## Co-Ni-Ir-Al compound CoNi<sub>2</sub>IrAl<sub>4</sub> (space group Pmmm)
SevenNet-l3i5 (machine-learned potential) results
volume per atom: 12.5 A^3/atom

## Fr2NaScBr2Cl4 (space group I4/mmm)
GGA-PBEsol results
elastic Debye temperature θ<sub>D</sub>: 169.6 K